Simulation summary

We ran r2SCAN meta-GGA on Al₂GeS in I4̄2d (at T = 600 K) and found that its lattice contribution to the thermal conductivity along a within one grain of size 100 nm is 4.2 W m-1 K-1, its lattice contribution to the thermal conductivity along b within one grain of size 100 nm is 4.2 W m-1 K-1 and its single-grain lattice thermal conductivity κl (c axis, 100 nm grain) is 4.3 W m-1 K-1. We ran r²SCAN + SOC on holes in brenkite (Ca₂(CO₃)F₂) (remark: The holes are so heavy that they may hop rather than move in bands, which the calculation assumes) and found that its thermoelectric power (TEP) at 300 K with doping of 1e+18 per cubic centimetre is 847 μV K⁻¹, its thermoelectric power (TEP) at 300 K with doping of 1e+19 per cubic centimetre is 649 μV K⁻¹, its thermoelectric power (TEP) at 300 K with doping of 1e+20 per cubic centimetre is 450 μV K⁻¹ and its thermoelectric power (TEP) at 300 K with doping of 1e+21 per cubic centimetre is 251 μV K⁻¹. When Zn₂VN₃ in Cmc2₁ is calculated with r2SCAN meta-GGA (remark: without LO-TO splitting), the highest optical phonon frequency at Γ is 835 cm⁻¹. When Cu₂MnSnSe₂S₂ in C2 is calculated with r2SCAN meta-GGA (remark: may be too low, without LO-TO splitting), the highest lattice vibrational frequency is 327 cm⁻¹.